FrAgCu2Se2 (space group No. 12) (+1% (010) biaxial strain) was studied in r2SCAN (remark: without LO-TO splitting), where its highest Γ-point phonon frequency equals 326 cm-1.
Within r2SCAN, MgHg3ZnTe5 (space group R3m) (at 4.5 GPa) is found to have an atomic volume of 30.9 Å³/atom.
PbSnS2 (space group No. 160) was studied in LDA, where its atomic volume equals 24.5 Å³/atom.
Within MN12-SX, Cs2NaTaTeSe3 (space group No. 8) is found to have a calculated E_gap of 2.39 eV.
HfSn2S6 (space group No. 162) was studied in HSE06+D3(BJ) (remark: without LO-TO splitting), where its highest Γ-point phonon frequency equals 346 cm-1.
Cu2SiS3 (space group No. 36) (-1% [100] uniaxial strain) was studied in r2SCAN, where its strain energy Es equals 0.598 meV per atom and its tension-positive uniaxial stress equals -1.093 GPa.
Within MACE-MPA-0 (machine-learned potential), BaY2O4 (space group No. 227) is found to have an arithmetic mean of the Voigt and Reuss shear moduli of 33.32 GPa, an aggregate Young's modulus Y (VRH) of 90.05 GPa, an elastic stiffness constant C11 of 127.0 GPa, an elastic stiffness constant C12 of 87.79 GPa, an elastic stiffness constant C44 of 47.53 GPa and a Poisson's ratio (Voigt–Reuss–Hill average) of 0.351. When BaY2O4 (orthorhombic, Pnma) is measured, the Young's modulus is 108 GPa.
Fr2Li3IBr4 (space group No. 8) was studied in PET-MAD-S 1.6+D3(BJ) (machine-learned potential), where its transverse sound velocity vt of the polycrystalline aggregate equals 1.323 km/s and its elastic Debye temperature θD equals 137.2 K.
Within PET-MAD-S 1.6 (machine-learned potential), Ba2As (space group I4/mmm) (remark: without LO-TO splitting) is found to have a highest Γ-point phonon frequency of 137 cm-1.
Within r2SCAN, CaMg3Se4 (space group Cm) (-1.2% uniaxial strain along [010]) is found to have a calculated direct band gap of 3.233 eV.
Within PBEsol, ZnGe2O5 (space group No. 15) is found to have an arithmetic mean of the Voigt and Reuss shear moduli of 62.72 GPa, an aggregate Young's modulus Y (VRH) of 166.8 GPa, a Poisson's ratio (Voigt–Reuss–Hill average) of 0.330, a longitudinal sound speed in the polycrystalline material of 6.830 km/s and a transverse sound velocity vt of the polycrystalline aggregate of 3.439 km/s.
Within PBEsol, SnB2TiO6 (space group No. 148) (+1.6% (11-20) biaxial strain) is found to have a strain energy Es of 3.774 meV per atom and a direction-averaged in-plane stress σip (positive for tension) of 3.354 GPa.
Within M08-HX, Pb5STe4 (space group R-3m) is found to have a calculated direct band gap of 3.508 eV.
Within PBE0, Te4O9 (space group No. 148) is found to have a calculated E_gap of 4.28 eV.
Mg2YIr2 (space group No. 139) was studied in MS0, where its formation energy equals -0.36 eV per atom.
L12 Fe3Ga was studied in PET-OMat-S (machine-learned potential) (remark: without LO-TO splitting), where its highest Γ-point phonon frequency equals 276 cm-1.
Li4Cl3Br (space group Pm-3m) (+1.2% biaxial strain in the (001) plane) was studied in PET-OMat-S (machine-learned potential) (remark: without LO-TO splitting), where its highest Γ-point phonon frequency equals 296 cm-1.
La3Tl3SeS2Te3 (space group Cm) was studied in r2SCAN, where its average high-frequency dielectric constant equals 7.408 and its n_avg (long-wavelength limit, mean over directions) equals 2.722.
Within optPBE-vdW, Sr3NF3 (space group No. 221) is found to have a softest optical mode frequency at q = 0 (negative if unstable) of 82.62 cm-1.
Within r2SCAN, BaPb2Br5Cl (space group No. 8) is found to have a formation energy of -1.69 eV per atom.
Within PBEsol, Zn2TaN3 (space group Cmc21) is found to have an ε(0) of 12.7.
CuAu-ordered GaAlAs2 (space group No. 115) was studied in PBEsol (remark: doubtful: two programs disagree under PBEsol), where its lattice thermal conductivity κL along c at room temperature equals 35.08 W/(m·K). When Al0.5Ga0.5As (alloy, F-43m) is measured, the thermal conductivity is 11 W/(m K) (alloy).
Au2Cu3AgIn2 (space group C222) was studied in r2SCAN, where its formation energy equals -0.05 eV per atom.
Within HSE06, Pd2Ga3 (space group No. 164) (lattice parameters set to Pd2Al3 values) is found to have a density of states N(E) averaged over approximately EF ± 0.2 eV of 0.220 states/eV per atom.
Within PBEsol+DMFT, BaRh2Sn (space group No. 166) is found to have a largest paramagnetic-state d-shell local moment at long times of 0.075 μ_B, a largest unscreened (instantaneous) d-shell local moment of 1.105 μ_B and a mass enhancement factor of 1.159.
Cd5SSeTe3 (space group R3m) (+1.6% uniaxial strain along [0001]) was studied in PBEsol, where its atomic volume equals 31.1 Å³/atom.
PbB2ZrS6 (space group No. 148) was studied in HSEsol, where its calculated E_gap equals 1.85 eV.
Mg5S4Te (space group No. 119) (+2.25% (001) biaxial strain, out-of-plane dimension fixed) was studied in HSE06, where its softest optical mode frequency at q = 0 (negative if unstable) equals 58.04 cm-1.
RbCdCl3 (space group P63/mmc) was studied in HSE06, where its calculated E_gap equals 4.92 eV.
SrGeN2 (space group No. 122) was studied in mBEEF, where its electron effective mass equals 0.32 m_e.
Cd3Hg2S2Te3 (space group No. 44) was studied in r2SCAN, where its formation energy equals -0.47 eV per atom.
ZrTi5C6 (space group No. 123) was studied in HSE06, where its calculated E_gap equals 0.00 eV.